DFT results

Co2Hf2Zr3 (C2/m) by r2SCAN => logarithmic derivative of the magnetic moment with respect to volume 3.64, bulk modulus of elasticity 110 GPa